First-principles data

formula  symmetry  case  theory  remark  result
rhombohedral Ni2PdGe4  R-3m  biaxial ε_∥ = +1.5%, (0001) plane  r2SCAN meta-GGA  -  DOS near E_F (about ±0.2 eV) 0.320 states/eV per atom; strain energy 5.557 meV per atom; half-trace of the in-plane stress tensor (compression negative) 3.817 GPa
tetragonal Zn2AuTa3  P4/mmm  in the Ta3CuZn2 lattice  SCAN  -  DOS near E_F (about ±0.2 eV) 0.430 states/eV per atom
CrRh2  P63/mmc  -  HSE06 hybrid DFT  -  DOS near E_F (about ±0.2 eV) 0.537 states/eV per atom; isotropic shear modulus μ (Hill approximation) 158.1 GPa; isotropic Young's modulus in the Voigt–Reuss–Hill (VRH) scheme 399.1 GPa; second-order elastic constant C11 579.5 GPa; second-order elastic constant C12 183.2 GPa; second-order elastic constant C13 120.7 GPa
orthorhombic TaHf3C2N2  Cmmm  in the Hf3ZrC2N2 lattice  r2SCAN meta-GGA  -  DOS near E_F (about ±0.2 eV) 0.279 states/eV per atom
tetragonal Mn2CaSi2N  I4/mmm  -  MS-PBEl  not the ground state  DOS near E_F (about ±0.2 eV) 0.608 states/eV per atom; spin polarization near E_F -31.72 %; max. atomic spin moment m_s 2.413 μB
orthorhombic MnNb2Hf  Immm  -  DFT (PBEsol)  -  DOS near E_F (about ±0.2 eV) 0.807 states/eV per atom; ⟨v_F⟩ 4.028 10⁵ m/s; isotropic shear modulus μ (Hill approximation) 60.50 GPa; isotropic Young's modulus in the Voigt–Reuss–Hill (VRH) scheme 163.1 GPa; Poisson's ratio (Voigt–Reuss–Hill average) 0.348; longitudinal sound speed in the polycrystalline material 4.951 km s⁻¹
trigonal Mo4Ta2Nb3  P-3m1  -  MS-PBEl  doubtful  DOS near E_F (about ±0.2 eV) 0.677 states/eV per atom
η-Ti3N2  R-3m  at 10 GPa  DFT (PBEsol)  -  DOS near E_F (about ±0.2 eV) 0.494 states/eV per atom
tetragonal NbZrGe2Sb2  P4mm  -  DFT (PBEsol)  -  DOS near E_F (about ±0.2 eV) 0.293 states/eV per atom; isotropic shear modulus μ (Hill approximation) 88.32 GPa; isotropic Young's modulus in the Voigt–Reuss–Hill (VRH) scheme 213.4 GPa; second-order elastic constant C11 205.8 GPa; second-order elastic constant C12 79.47 GPa; second-order elastic constant C13 70.57 GPa
hexagonal NiHfP  P-6m2  biaxial ε_∥ = +2.4%, (0001) plane  rev-vdW-DF2  -  DOS near E_F (about ±0.2 eV) 0.571 states/eV per atom; ⟨v_F⟩ 4.121 10⁵ m/s; strain energy 18.33 meV per atom; half-trace of the in-plane stress tensor (compression negative) 8.568 GPa
Cd2SnPbPSb3  P1  -  DFT-LDA  -  DOS near E_F (about ±0.2 eV) 0.046 states/eV per atom
rhombohedral Al5P3BiSb  R3m  -  DFT (PBEsol)  -  DOS near E_F (about ±0.2 eV) 0.092 states/eV per atom
tetragonal AlCoGe  P4/nmm  biaxial ε_∥ = +2%, (110) plane  r2SCAN meta-GGA  -  DOS near E_F (about ±0.2 eV) 0.344 states/eV per atom; spin polarization near E_F 19.21 %; max. atomic spin moment m_s 0.678 μB; strain energy 9.955 meV per atom; half-trace of the in-plane stress tensor (compression negative) 5.432 GPa
rhombohedral Ag2CuSr3As3  R32  -3% biaxial strain in (10-10), no Poisson relaxation  r²SCAN+rVV10  -  DOS near E_F (about ±0.2 eV) 0.140 states/eV per atom; strain energy 20.32 meV per atom; half-trace of the in-plane stress tensor (compression negative) -4.853 GPa
cubic AgTeF6  Fm-3m  biaxial ε_∥ = +2.4%, (111) plane  PBEsol+D3  -  DOS near E_F (about ±0.2 eV) 0.172 states/eV per atom
cubic AlNiRuMg  F-43m  -  HISS  -  DOS near E_F (about ±0.2 eV) 0.245 states/eV per atom; ⟨v_F⟩ 9.341 10⁵ m/s
tetragonal Hf2Si  I4/mcm  +2.4% biaxial strain in (001), no Poisson relaxation  DFT-LDA  -  DOS near E_F (about ±0.2 eV) 0.399 states/eV per atom; strain energy 22.67 meV per atom; half-trace of the in-plane stress tensor (compression negative) 8.190 GPa
tetragonal ZnMnV  I4mm  -  DFT (PBEsol)  -  DOS near E_F (about ±0.2 eV) 0.575 states/eV per atom; ⟨v_F⟩ 1.470 10⁵ m/s; isotropic shear modulus μ (Hill approximation) 81.00 GPa; isotropic Young's modulus in the Voigt–Reuss–Hill (VRH) scheme 211.9 GPa; second-order elastic constant C11 320.5 GPa; second-order elastic constant C12 149.9 GPa
hexagonal ZnTi2  P-62m  in the Ti2Al lattice  r2SCAN meta-GGA  -  DOS near E_F (about ±0.2 eV) 1.392 states/eV per atom; polarization-averaged intraband plasma energy 2.398 eV; unscreened plasma energy in the basal plane 2.417 eV; intraband plasma frequency ω_p (E ∥ c) 2.359 eV; (ρλ)_avg over directions 16.09 10⁻¹⁶ Ω m²; (ρλ)_ab 16.85 10⁻¹⁶ Ω m²
tetragonal FeV4  I4/m  at 6 GPa  DFT (PBEsol)  -  DOS near E_F (about ±0.2 eV) 0.783 states/eV per atom
tetragonal Cd4PbSeTe4  I4/mmm  in the PbSn4SeTe4 lattice  HISS  -  DOS near E_F (about ±0.2 eV) 0.243 states/eV per atom
B11 AuTi  P4/nmm  -  HSE06 hybrid DFT  -  DOS near E_F (about ±0.2 eV) 0.401 states/eV per atom; ⟨v_F⟩ 5.574 10⁵ m/s
tetragonal NiRuHf2  P4/mmm  in the Hf2RuRh lattice  HSE06 hybrid DFT  -  DOS near E_F (about ±0.2 eV) 0.539 states/eV per atom; ⟨v_F⟩ 4.930 10⁵ m/s
tetragonal Cu3AgRh2  P4/mmm  -  r2SCAN meta-GGA  -  DOS near E_F (about ±0.2 eV) 0.809 states/eV per atom; spin polarization near E_F -45.02 %; max. atomic spin moment m_s 0.702 μB; polarization-averaged intraband plasma energy 6.033 eV; unscreened plasma energy in the basal plane 6.275 eV; intraband plasma frequency ω_p (E ∥ c) 5.516 eV
Mn2FeGa  F-43m  -2% biaxial strain in the (001) plane  HSE12  -  DOS near E_F (about ±0.2 eV) 0.292 states/eV per atom; spin polarization near E_F -34.92 %; max. atomic spin moment m_s 4.425 μB
BaRhAl4Si2  P4/mmm  -  MS2  -  DOS near E_F (about ±0.2 eV) 0.231 states/eV per atom
hexagonal AlHfTi6  P-6m2  biaxial ε_∥ = -0.5%, (0001) plane  WC  -  DOS near E_F (about ±0.2 eV) 0.926 states/eV per atom
Sc2Sn  I4/mmm  -  PBEsol+SOC  -  DOS near E_F (about ±0.2 eV) 1.696 states/eV per atom
tetragonal AlMo2Sb3  P-4m2  in the Nb2AlSb3 lattice  HSE06 hybrid DFT  -  DOS near E_F (about ±0.2 eV) 0.616 states/eV per atom
Ba2CoGa  R3m  -  vdW-DF-cx  -  DOS near E_F (about ±0.2 eV) 1.034 states/eV per atom
monoclinic Al5Ti  Cm  -  HSE12  -  DOS near E_F (about ±0.2 eV) 0.324 states/eV per atom
Mg6LaSc  P4/mmm  -  r2SCAN meta-GGA  -  DOS near E_F (about ±0.2 eV) 0.525 states/eV per atom